Computed values

Calculations on La on Al's site next to Y on Al's site in alpha-Al2O3 in R-3c (charge -1, spin 1/2, about C1 symmetry, nucleus: O with 3 Al at 1.78 to 1.97 Å and 1 La at 2.18 Å, 3.19 Å from the atom with the most spin) with r2SCAN on HSE06 geometries (remark: in a test radical the isotropic part was over 25% off the all-electron value) yield an isotropic part of the ¹⁷O hyperfine tensor of -61.0 MHz and a ¹⁷O dipolar hyperfine coupling T (A∥ = a_iso + 2T) of -6.96 MHz.
With r2SCAN on HSE06 geometries, we obtain for a substitutional Re impurity at the Hf site in monoclinic hafnium dioxide (charge +2, spin 1/2, about C1 symmetry, nucleus: O with 1 Re at 2.00 Å and 3 Hf at 2.20 to 2.33 Å, 2.0 Å from the atom with the most spin) (remark: in a test radical the isotropic part was over 25% off the all-electron value) an isotropic part of the ¹⁷O hyperfine tensor of -4.09 MHz and a ¹⁷O dipolar hyperfine coupling T (A∥ = a_iso + 2T) of -5.31 MHz.